In the lab, Au (Fm-3m) shows a mean surface energy of 1.39 J/m² (at the melting point). When the (0001) surface of 4H-Au [P63/mmc] (16.7 Å film) is calculated with PBEsol, the surface energy is 0.99 J/m2.
We ran PBE on the (11-20) surface of Na6SbBi [P-6m2] (8.1 Å thick film) and found that its surface energy is 0.37 J/m2.
When the (110) surface of antifluorite lithium sulfide [Fm-3m] (8.1 Å thick film) is calculated with BLYP (remark: doubtful: it includes the strain energy of another functional's geometry), the surface energy is 0.42 J/m2.
We ran PET-OMAD-S (machine-learned potential) on the (010) surface of YSc3InN5 [Imm2] (4.6 Å thick film) and found that its surface energy is 1.07 J/m2.
When the (010) surface of TaW [Cmmm] (13.9 Å thick film) is calculated with PET-MAD-S 1.6 (machine-learned potential), the surface energy is 2.91 J/m2.
When the (11-20) surface of Si2CGe [R3m] (5.0 Å thick film) is calculated with PET-OMAD-S (machine-learned potential) (remark: doubtful: the cell, or its vacuum, may be too small for this result), the surface energy is 0.89 J/m2.
When the (110) surface of AgPAsI [Pmm2] (8.2 Å thick film) is calculated with LDA (remark: doubtful: it includes the strain energy of another functional's geometry), the surface energy is 0.14 J/m2.
When the (010) surface of SnGeO4 [Cmmm] (10.0 Å film) is calculated with r2SCAN+rVV10 (remark: doubtful: it includes the strain energy of another functional's geometry), the surface energy is 1.60 J/m2.
We ran PBEsol on the (110) surface of RuCoAl2 [P4/mmm] (8.2 Å thick film) and found that its surface energy is 2.47 J/m2.
When the (100) surface of ordered TiSi0.5Ge0.5 [Pmn2_1] (7.3 Å thick film) is calculated with PBEsol, the surface energy is 1.93 J/m2.
When the (010) surface of PtNiGe2 [P2_1/m] (7.2 Å thick film) is calculated with LDA, the surface energy is 1.81 J/m2.
As measured, Cu (fcc, Fm-3m) has a mean surface energy of 1.75 J/m². We ran WC on the (110) surface of fcc copper (5.0 Å thick film) (remark: doubtful: it includes the strain energy of another functional's geometry) and found that its surface energy is 1.91 J/m2.